DFT results

Q: What does BLYP give for tetragonal Cu₂CdSiS₄ (I4̄2m)?
A: The effective mass of electrons is 0.15 m_0.

Task: estimate the hybrid DFT (HSE06) result for hexagonal KYS₂ (P6₃/mmc).
Answer: effective mass of electrons 0.58 m_0

Q: What does rVV10 give for triclinic C₆H₆Cl₂N₂O (P1̄) (remark: doubtful)?
A: The effective mass of electrons is 5.22 m_0.

Task: estimate the hybrid DFT (HSE06) result for Cu2InAlS2Se2 (P1).
Answer: effective mass of electrons 0.18 m_0

Q: What does HSE03 give for ScHI2 (R3m) (+3% shear strain between [1-100] and [0001]) (remark: doubtful)?
A: The effective mass of electrons is 1.00 m_0.

Q: What does hybrid DFT (HSE06) give for Sr2CuSb (Fm-3m)?
A: The effective mass of electrons is 0.18 m_0.

Q: What does r2SCAN+D3(BJ) give for monoclinic C₂₆H₁₆O₂ (P2₁/c)?
A: The effective mass of electrons is 1.36 m_0.

Q: What does HISS give for n-butane (C₄H₁₀) (at 3 GPa) (remark: doubtful)?
A: The effective mass of electrons is 1.80 m_0.

Task: estimate the HSEsol result for trigonal ordered SrCd₀.₅Zn₀.₅OS (P3m1).
Answer: effective mass of electrons 0.27 m_0

Task: estimate the hybrid DFT (HSE06) result for hexagonal lanthanum sesquioxide (P3̄m1) (+4.5% shear strain between [1-100] and [0001]).
Answer: effective mass of electrons 1.02 m_0

Task: estimate the DFT-PBEsol result for orthorhombic Be₂HgSSe₂ (Cmc2₁).
Answer: effective mass of electrons 0.24 m_0

Q: What does SCAN give for tetragonal Sc₄SnSb₂Se (I4̄2m) (remark: doubtful)?
A: The effective mass of electrons is 2.06 m_0.

Task: estimate the DFT-PBEsol result for cubic Li₃SeH (Pm3̄m).
Answer: effective mass of electrons 0.36 m_0

Q: What does DFT (r2SCAN) give for Ag3AlGa2S6 (P31c) (+1.6% uniaxial strain along [11-20]) (remark: doubtful: the result may have an error that comes from the set-up or the analysis)?
A: The effective mass of electrons is 0.40 m_0.

Q: What does rVV10 give for trigonal ordered Ga₀.₈₇₅Al₀.₁₂₅S (P3m1) (+2% biaxial strain in the (0001) plane)?
A: The effective mass of electrons is 0.17 m_0.

Task: estimate the rVV10 result for triclinic C₂H₆N₁₀O₂ (P1̄) (+1% biaxial strain in the (001) plane) (remark: doubtful).
Answer: effective mass of electrons 4.57 m_0